crystal, symmetry, case, method, result, experimental value
monoclinic ZrSnO4, "P2/c, #13", -, HSE06 hybrid DFT, volume 12.1 Å³ per atom, -
orthorhombic La2Ni2Ag, "Cmmm, #65", "(061)-oriented surface, nonmagnetic calculation", r2SCAN+rVV10, work function φ 2.89 eV, -
monoclinic SnNb2O6, "C2/c, #15", -, r2SCAN meta-GGA, calculated VBM–CBM gap 1.93 eV, "optical gap = 2.3 eV (powder, diffuse reflectance)"
perovskite CsCaF3, -, -, r2SCAN+rVV10, density 4.22 g/cm³; energy above the convex hull of competing phases -12 meV per atom; atomisation energy per atom 4.92 eV/atom, -
trigonal Pb5Bi2Te8, "P-3m1, #164", -, HSE06 hybrid DFT, calculated VBM–CBM gap 0.95 eV, -
hexagonal Zr2CTe, "P63/mmc, #194", -, r2SCAN meta-GGA, degree of elongation of the equilibrium particle shape 1; flatness of the Wulff polyhedron 1.233; surface area fraction of the dominant form on the equilibrium crystal shape 35 %; ⟨γ⟩_Wulff 1.28 J/m²; energy of formation for a particle 5 nanometres in size -0.864 eV/atom; equilibrium crystal shape (ECS) sphericity Ψ 0.94, -
Heusler Ru2TiSn, Fm-3m, -, r2SCAN meta-GGA, volume 15.3 Å³ per atom, -
tetragonal Cd2AuAlSe4, "I-42m, #121", -, r2SCAN+rVV10, formation energy of a surface Se vacancy 1.61 eV, -
triclinic RbSnTe3, "P-1, #2", -, r2SCAN+rVV10, calculated VBM–CBM gap 1.00 eV, -
MgHf3N, Pm-3m, (111) surface, r2SCAN meta-GGA, work function φ 4.34 eV, -
orthorhombic Hf3PtN, "Cmcm, #63", -, r2SCAN meta-GGA, volume 16.5 Å³ per atom, -
tetragonal SrCu2Zn9, "I41/amd, #141", -, r2SCAN meta-GGA, magnetic moment 0.00 μB per atom, -